At the SOGGA11 level, CaMgPH (space group R-3m) shows a formation energy of -0.84 eV/atom. According to rVV10, tetragonal MnCuSe$_2$ (space group P$\bar{4}$m2) has a density of states within about 0.2 eV of the Fermi energy of 0.422 states/eV per atom, an average Fermi velocity of 3.609 10⁵ m/s, a near-E$_F$ spin polarization of 99.01 %, a shear modulus (VRH average) of 13.88 GPa, a VRH Young's modulus of 36.13 GPa and an elastic stiffness c11 of 67.57 GPa. According to HSE06, monoclinic Ca$_2$Sn$_3$PbTe$_6$ (space group C2) has a formation energy of -0.81 eV/atom. According to BEEF-vdW, tetragonal Mo$_3$W$_5$ (space group I$\bar{4}$m2) (in the Nb$_3$W$_5$ lattice) has a density of states within about 0.2 eV of the Fermi energy of 0.541 states/eV per atom. At the r2SCAN level, R-Nb2O5 (space group C2/m) (-2% uniaxial strain along [001]) (remark: without LO-TO splitting) shows an ω$_{max}$(Γ) of 819 1/cm. When unstrained Nb2O5 (N, C2/m) is measured, the highest zone-centre phonon is 995 cm⁻¹ (298 K). According to rVV10, tetragonal Pd$_2$PtSn (space group P4/mmm) (-4.5% biaxial (001) strain at constant perpendicular cell length) (remark: without LO-TO splitting) has an ω$_{max}$(Γ) of 237 1/cm. According to HSE06, cubic KBaTa$_2$O$_6$ (space group Fm$\bar{3}$m) (remark: without LO-TO splitting) has an ω$_{max}$(Γ) of 822 1/cm. At the BEEF-vdW level, monoclinic Ge$_3$Si$_6$C (space group Cm) (-3% [001] uniaxial strain) (remark: doubtful: the gap is so narrow that the bands may be crossed or inverted) shows a calculated bandgap of 0.12 eV.